Computed values

At the SevenNet-0 (machine-learned potential) level, CrAg2Cs2Te4 (C2/m, No. 12) shows a mean atomic volume of 34 Å^3/atom.

According to HSE06, Pd substituting for Cu (site 3 of 3) in TiCu3Zn4 (P4/mmm) (1 in 12) (remark: doubtful: it includes the strain energy of another functional's geometry) has a substitution energy E_sub of -0.8 eV.

At the r2SCAN level, Rb2MnHgCl6 (Fm-3m) (remark: not the ground state; doubtful) shows a harmonic average of the effective mass of holes over crystal directions of 0.569 m₀.

At the SCAN+rVV10 level, the (010) facet of Sn6SSe5 (C2/m, No. 12) (18.9 Å thick layer) (remark: doubtful: it includes the strain energy of another functional's geometry) shows a specific surface energy of 0.4 J/m2.

According to LDA, alpha-MgCl2 (R-3m, No. 166) (remark: doubtful: it relaxed to a cell whose proportions differ from the given one's by over 8%) has a ΔH_f of -2.0 eV per atom. As measured, it has a formation enthalpy of -641.32 kJ/mol (298.15 K).

At the optB88-vdW level, a neutral vacancy on the rhodium sublattice in Al4RhLaSi2 (P4/mmm, No. 123) (32-atom simulation cell) shows a density of electronic states g(E) within roughly 0.4 eV on either side of the Fermi level of 0.363 states/eV per atom.

At the DD-r2SCANH level, Sc2CsF7 (Cmmm, No. 65) shows a computed largest gap near E_F of 11.11 eV and a computed E_gap (HOMO-LUMO) of 11.11 eV.

At the MS0 level, a nickel-for-platinum substitution (site 3 of 3) in AuPt5 (P4/mmm, No. 123) (on 1 of 20 sublattice sites) (remark: doubtful: it includes the strain energy of another functional's geometry) shows a substitution energy E_sub of -0.6 eV.

At the r2SCAN level, a lithium-for-tin substitution in rock-salt SnTe (Fm-3m, No. 225) (on 1 of 16 sublattice sites) shows a lattice parameter a of 6.332 Å, a ⟨d⟩ from the doped site to its 6 NNs of 3.126 Å and a relative change in mean atomic volume of -1.783 %.

At the r2SCAN level, the (111) surface of antifluorite Mg2Ge (Fm-3m) (11.0 Å film) shows a ⟨d_NN⟩ of 2.716 Å, a height difference between the highest and lowest nuclei in the film of 8.809 Å and a separation of the closest pair of atoms of 2.679 Å.

At the TM level, the (010) surface of Hf2O (Pnnm) (8.5 Å film) (remark: doubtful: it includes the strain energy of another functional's geometry) shows a specific surface energy of 3.0 J/m2.

At the HSE06 level, a nitrogen-for-selenium substitution (3-fold site) in Rh6LaSe8 (R-3, No. 148) (on 1 of 16 sublattice sites) (remark: doubtful: it includes the strain energy of another functional's geometry) shows a substitution energy E_sub of 2.1 eV.

According to r2SCAN, Zn5PtLa6 (C2/m, No. 12) has a lattice parameter a of 5.283 Å, a lattice parameter b of 15.87 Å and a lattice parameter c of 7.460 Å.

At the LDA level, an iridium-for-silicon substitution in chalcopyrite MgSiP2 (I-42d, No. 122) (on 1 of 10 sublattice sites) (remark: doubtful: it includes the strain energy of another functional's geometry) shows a substitution energy E_sub of 1.8 eV.

According to r2SCAN+SOC, the (101) facet of Hf3Ge2 (P4/mbm, No. 127) (9.7 Å thick layer) has a density of electronic states g(E) within roughly 0.2 eV on either side of the Fermi level of 0.751 states/eV per atom.

According to vdW-DF-cx, the (001) facet of GaInCa3 (Cmcm, No. 63) (7.9 Å thick layer) has an E_vac − E_F of 2.6 eV.

At the HSE06 level, Au3Hf2 (P4/nmm, No. 129) (remark: doubtful: it includes the strain energy of another functional's geometry) shows a ΔH_f of -0.6 eV per atom.

According to PBEsol, the (001) facet of Li2O (P42/mnm, No. 136) (4.6 Å thick layer) has an EA of 2.1 eV.

At the PET-OMat-S (machine-learned potential) level, a neutral vacancy on the barium sublattice (site 3 of 3) in ordered BaSe0.25Te0.75 (Pmmm, No. 47) (pure-element reservoirs, 32-atom supercell) shows a formation enthalpy of 5.6 eV.

At the PET-OMAD-S (machine-learned potential) level, the (100) facet of WTi2CaO8 (C2/m, No. 12) (3.5 Å thick layer) shows a specific surface energy of 1.6 J/m2.

At the vdW-DF3-opt2 level, the (010) facet of La4GeP2 (Cmcm, No. 63) (13.7 Å thick layer) (remark: doubtful: it includes the strain energy of another functional's geometry) shows a specific surface energy of 1.3 J/m2.

At the mBEEF level, a bismuth-for-niobium substitution in NbTe4 (C2/c, No. 15) (on 1 of 6 sublattice sites) (remark: doubtful: it includes the strain energy of another functional's geometry) shows a substitution energy E_sub of 2.5 eV.

According to PBEsol, a neutral Pd vacancy in Ba2PtPdGa6 (R-3m) (40-atom cell) has a density of electronic states g(E) within roughly 0.4 eV on either side of the Fermi level of 0.349 states/eV per atom.

At the PBEsol level, In4GaAs2Sb3 (Imm2) shows a mean atomic volume of 31 Å^3/atom.

According to AM05, a palladium-for-copper substitution (next to 6 Hf and 3 Zn) in ZnCuHf (P31m, No. 157) (on 1 of 9 sublattice sites) (remark: doubtful: it includes the strain energy of another functional's geometry) has a substitution energy E_sub of -0.9 eV.

According to PBEsol, Sn2ZnBeAs4 (I-4, No. 82) has a lowest ω_opt(Γ) (< 0 if imaginary) of 67.65 1/cm.

According to PBEsol, a (101) film of IrAuSn4 (about 11 Å thick ({111} on the underlying cubic axes), with In for the outermost Sn) has a ⟨d_NN⟩ of 2.742 Å, a height difference Δz between the highest and lowest atoms of 9.432 Å and a minimum distance d_min from a substitution site to any atom in the rest of the slab of 2.770 Å.

At the r2SCAN level, a neutral vacancy on the tin sublattice (site 2 of 7) in ordered Sn0.4375Ge0.5625 (P3m1, No. 156) (supercell size: 48 atoms, chemical potential limit: Ge-rich) (remark: doubtful) shows a formation enthalpy of 2.7 eV.

According to PET-MAD-S 1.6 (machine-learned potential), AuCa2Sr (Pnma, No. 62) has a ΔH_f of -0.5 eV per atom.

According to optPBE-vdW, the (010) facet of Co2NiSe4 (C2/m, No. 12) (3.5 Å thick layer) has a density of electronic states g(E) within roughly 0.2 eV on either side of the Fermi level of 0.861 states/eV per atom.

At the PBEsol level, the (10-10) surface of Y3Sb2S (P-3m1) (3.6 Å film) shows a specific surface energy of 1.4 J/m2.

According to PBEsol, Ga3InB4As6Sb2 (P1, No. 1) has a ΔH_f of 0.1 eV per atom.